Computed values

Y₂CoZn (No. 225) | DFT (PBE) | cell volume per atom 21 Å3/atom
VFe₂Ru (No. 216), transition: Curie | PBE linear response | Curie-Weiss temperature from linear response 1190 K | width of the magnon spectrum calculated by linear response 685 meV | spin stiffness D from linear-response theory 279 meV Å²
NbFe₄Si₂ (No. 136), double counting: fixed, kelvin: 600 | PBEsol+DMFT at 600 K with a fixed double counting, paramagnetic | paramagnetic DMFT band gap 0.0 eV | ratio of the DMFT effective mass to the band mass 2.1 | Sommerfeld constant per formula unit calculated within DMFT 71.1 mJ/(mol K²) | largest screened local moment along one axis from paramagnetic DMFT 0.9 Bohr magnetons | highest DMFT-calculated instantaneous local moment along the quantization axis 1.96 Bohr magnetons
BaPb₂I₆ (No. 148) | HSE06 hybrid DFT | theoretical min. direct gap 3.73 eV
Cd(OH)₂·H₂O (No. 31) | HSE06 hybrid DFT | theoretical band gap E_g 4.2 eV
K₂AuCrF₆ (No. 139) | r2SCAN+U | heat of formation -2.5 eV atom⁻¹
LiNiH₃ (No. 221) | r2SCAN meta-GGA | crystal density 3.43 g/cm^3 | decomposition energy (negative if stable) -20 meV/atom | cohesive energy per atom 2.94 eV atom⁻¹ | N(E_F) 0.14 per eV per atom
Cu₂ScS₃ (No. 160) | DFT (PBE) | net magnetization 0.0 Bohr magnetons per atom
Ni₄TeO₈ (No. 12) | r2SCAN+U | heat of formation -1.0 eV atom⁻¹
Li₃RhSi (No. 63) | r2SCAN+rVV10 | cell volume per atom 14 Å3/atom
ReBeB (No. 62) | r2SCAN meta-GGA | bulk modulus B 304 GPa
Rb₂La₄O₇ (No. 160) | HSE06 hybrid DFT | theoretical band gap E_g 4.3 eV